With HSE, we obtain for monoclinic Tl$_8$HfMo$_6$O$_{24}$ (No. 12) a theoretical band gap of 4.39 eV. With r²SCAN, we obtain for monoclinic Mg$_2$Al$_4$B$_2$O$_{11}$ (No. 15) a density of 3.44 g/cm³, an energy above competing phases of 147 meV/atom and a cohesive energy of 6.19 eV/atom. With r²SCAN, we obtain for cubic Mo$_6$Ni$_{16}$Ge$_7$ (No. 225) a density of 9.41 g/cm³, a cohesive energy of 4.85 eV/atom and a states at Fermi level of 0.893 per eV per atom. With r²SCAN, we obtain for tetragonal Ca$_9$Ru$_2$O$_9$ (No. 139) a density of 4.24 g/cm³, an energy above competing phases of 162 meV/atom, a cohesive energy of 5.58 eV/atom and a states at Fermi level of 0.14 per eV per atom. With r²SCAN, we obtain for orthorhombic NiRu$_3$Pt$_3$ (No. 62) a bulk modulus of 273 GPa. With r2SCAN+U, we obtain for the (001) surface of Sr3MnTi4O12 (P42/nmc) (remark: may be polar) a surface energy of 1.20 J/m2. With r2SCAN+rVV10, we obtain for rhombohedral Pb$_{21}$CoV$_7$O$_{32}$(PO$_4$)$_6$ (No. 146) a density of 7.52 g/cm³, an energy above competing phases of 29 meV/atom and a cohesive energy of 5.13 eV/atom. With r²SCAN, we obtain for the (10-13) surface of ScTaFe4 (P-6m2) a surface energy of 2.50 J/m2. Calculations on a neutral vacancy on the N sublattice ($\mathrm{V_{N}}$) in orthorhombic Hf$_{13}$Mo$_3$N$_{16}$ (No. 65) (N-rich growth conditions) with r²SCAN yield a defect formation energy of 1.27 eV. With r²SCAN, we obtain for Ca2RuN2 (I4/mmm) a bulk modulus of 88 GPa. Calculations on orthorhombic InAlCl$_4$ (No. 62) with a search for other structures (HSEsol, from learned potentials' guesses) yield a height above the crystal of the lowest other structure that a search finds of -6 meV per atom. Calculations on cubic Hg$_3$In$_2$Te$_2$O$_{12}$ (No. 201) with r2SCAN+rVV10 yield a net moment of 0.00 μB/atom. Calculations on trigonal Cs$_3$Ba$_5$Pt$_4$Zn$_3$C$_{12}$P (No. 156) (spin-paired calculation) with r2SCAN+rVV10 yield a volume of 22.8 Å³/atom. With HSE, we obtain for monoclinic TiAs$_2$O$_7$ (No. 15) a theoretical least direct gap of 4.81 eV. Calculations on a (1 0 0)-oriented surface of orthorhombic KBaB$_6$Se (No. 20) with r²SCAN yield a surface energy of 0.18 J/m2. Calculations on hexagonal Hf$_2$GaN (No. 194) with r²SCAN yield a volume of 15.4 Å³/atom. Calculations on Y3Pd20Ge6 (Fm-3m) with r2SCAN, for its lowest face yield a surface energy of 1.19 J/m² and a work function of 4.64 eV. Calculations on triclinic AlHf$_6$Ge$_{16}$AsO$_{48}$ (No. 1) (spin-paired calculation) with r²SCAN yield an energy of formation of -2.25 eV/atom. With r2SCAN+rVV10, we obtain for orthorhombic Ag$_{13}$Te (No. 63) an energy of formation of -0.01 eV/atom. With r²SCAN, we obtain for tetragonal Lu$_2$Pd (No. 139) a net moment of 0.00 μB/atom. With r²SCAN, we obtain for SrHf15O31 (P1) an energy of formation of -3.72 eV/atom. With r²SCAN, we obtain for tetragonal SnP a volume of 22.4 Å³/atom. With rev-vdW-DF2, we obtain for trigonal Bi$_2$Se$_2$S (No. 165) an energy of formation of -0.39 eV/atom. With HSE, we obtain for Se3O4 (P3121) a theoretical band gap of 2.28 eV.